Computed values

Within DFT-PBEsol, an Ir substitutional on Pd (Ir_{Pd}) in PdSe₂ (Pbca, no. 61) (1-in-8 replacement) is found to have a substitution energy of -0.01 eV. Within DFT (r2SCAN), a Ta substitutional on Ti (Ta_{Ti}) in Ti₂VMo₂ (R3̄m, no. 166) (1-in-14 replacement) is found to have a substitution energy of 0.04 eV. Within r2SCAN+rVV10, a P substitutional on C (P_{C}) in Al₄CO₄ (Cmc2₁, no. 36) (1-in-6 replacement) is found to have a substitution energy of 2.64 eV. An In substitutional on Ag (In_{Ag}) in Ag₂O₃ (Fdd2, no. 43) (1-in-12 replacement) was studied in PET-OMat-S (machine-learned potential), where its substitution energy equals -3.44 eV. A Fe substitutional on Mo (Fe_{Mo}) in Nb₂TiMoC₄ (I4̄m2, no. 119) (1-in-4 replacement) was studied in PET-OMat-S (machine-learned potential), where its substitution energy equals 1.71 eV. A Ba substitutional on La (Ba_{La}) (site 3 of 4) in LaP₂ (Cc, no. 9) (1-in-8 replacement) was studied in hybrid DFT (HSE06) (remark: doubtful: it includes the strain energy of another functional's geometry), where its substitution energy equals 2.35 eV. A Nb substitutional on Zr (Nb_{Zr}) in Zr₄AuAs (P4/mcc, no. 124) (1-in-16 replacement) was studied in hybrid DFT (HSE06), where its substitution energy equals 0.69 eV. Within hybrid DFT (HSE06), a Bi substitutional on Sc (Bi_{Sc}) in Sc₄C₃ (I4̄3d, no. 220) (1-in-16 replacement) (remark: doubtful: it includes the strain energy of another functional's geometry) is found to have a substitution energy of 4.57 eV. A Ti substitutional on Nb (Ti_{Nb}) (next to 3 C) in Nb₄Al₂CN (P3̄m1, no. 164) (1-in-16 replacement) was studied in DFT (r2SCAN), where its substitution energy equals -0.62 eV. A Zr substitutional on Nb (Zr_{Nb}) in Ti₃Ta₄NbC₄ (P3m1, no. 156) (1-in-4 replacement) was studied in DFT-PBEsol, where its substitution energy equals 0.18 eV. Na substituting for Ca (16-fold site) in Ca3PdZn8 (C2/m) (1 in 9) was studied in DFT-PBEsol, where its substitution energy equals 0.86 eV. Within mBEEF, an Ir substitutional on Pt (Ir_{Pt}) in Ca₃Pt₂In₃ (P31m, no. 157) (1-in-6 replacement) (remark: doubtful: it includes the strain energy of another functional's geometry) is found to have a substitution energy of 1.50 eV. Sb substituting for Ge (site 1 of 5) in Sn5Ge5Si2 (P3m1) (1 in 15) was studied in r2SCAN+D3(BJ)-ATM (remark: doubtful: it includes the strain energy of another functional's geometry), where its substitution energy equals 0.60 eV. Within DFT-PBEsol, an Au substitutional on Mg (Au_{Mg}) in ilmenite MgTiO₃ (1-in-8 replacement) (remark: doubtful: the cell isn't fully relaxed) is found to have a substitution energy of 7.52 eV. A Co substitutional on Pt (Co_{Pt}) in YPt₂B (P3₂12, no. 153) (1-in-18 replacement) was studied in r2SCAN+rVV10, where its substitution energy equals 1.82 eV. Cl substituting for S in AgCd2TlS4 (I-42m) (1 in 16) was studied in SevenNet-l3i5+D3(BJ) (machine-learned potential), where its substitution energy equals -0.71 eV. Within OFR2, Hg substituting for Zn in CsAuZnTe2 (C2/m) (1 in 6) (remark: doubtful: it includes the strain energy of another functional's geometry) is found to have a substitution energy of 0.68 eV. Within hybrid DFT (HSE06), a Te substitutional on P (Te_{P}) in Ga₃AlP₂Sb₂ (C2, no. 5) (1-in-8 replacement) (remark: doubtful) is found to have a substitution energy of 1.33 eV. Zn substituting for Li in Li2TlBiCl6 (R-3) (1 in 6) was studied in DFT-PBEsol, where its substitution energy equals 3.17 eV. A Rb substitutional on Ba (Rb_{Ba}) in cubic double perovskite Ba₂CaReO₆ (1-in-8 replacement) was studied in PET-OMat-S (machine-learned potential), where its substitution energy equals 1.90 eV. Within PET-OMat-S+D3(BJ) (machine-learned potential), Ta substituting for Cd in Cu2CdSnTe4 (I-42m) (1 in 4) is found to have a substitution energy of 1.91 eV. An Au substitutional on Mg (Au_{Mg}) in Ba₂MgBi₂ (C2/c, no. 15) (1-in-6 replacement) was studied in SevenNet-l3i5 (machine-learned potential), where its substitution energy equals 0.32 eV. A Hf substitutional on Ti (Hf_{Ti}) in TiTaSn₄ (I4/mcm, no. 140) (1-in-4 replacement) was studied in PET-OMat-S (machine-learned potential), where its substitution energy equals 0.02 eV. Within SevenNet-0 (machine-learned potential), Si substituting for Al in CoAl2 (P4/mmm) (1 in 16) is found to have a substitution energy of -0.03 eV. Within DFT (r2SCAN), a Se substitutional on S (Se_{S}) (next to 3 Hg and 1 Zn) in HgZn₃S₃Te (P3m1, no. 156) (1-in-12 replacement) is found to have a substitution energy of 0.18 eV. Within hybrid DFT (HSE06), a Hf substitutional on Ti (Hf_{Ti}) in ScTiIr (P31m, no. 157) (1-in-9 replacement) is found to have a substitution energy of 0.10 eV. Within DFT-PBEsol, a W substitutional on vanadium (W_{V}) in VCr₂AlB₄ (Pmmm, no. 47) (1-in-4 replacement) is found to have a substitution energy of 1.45 eV. Sb substituting for Te in Cu2HgSiSe2Te2 (C2) (1 in 8) was studied in vdW-DF2 (remark: doubtful: it includes the strain energy of another functional's geometry), where its substitution energy equals 0.58 eV. Fe substituting for Ir in MgScIrNi (F-43m) (1 in 8) was studied in DFT (r2SCAN), where its substitution energy equals 2.84 eV. A Cu substitutional on Pd (Cu_{Pd}) (site 2 of 3) in Y₂Pd₄GaSn₃ (C222, no. 21) (1-in-12 replacement) was studied in SevenNet-0 (machine-learned potential), where its substitution energy equals 0.76 eV. A Br substitutional on Se (Br_{Se}) (3-fold site) in Sb₈Se₃ (C2/m, no. 12) (1-in-9 replacement) was studied in r2SCAN+D3(BJ), where its substitution energy equals -0.01 eV. A Ti substitutional on vanadium (Ti_{V}) in VTe₂H (R3m, no. 160) (1-in-13 replacement) was studied in r2SCAN+D3(BJ) (remark: doubtful), where its substitution energy equals -0.75 eV.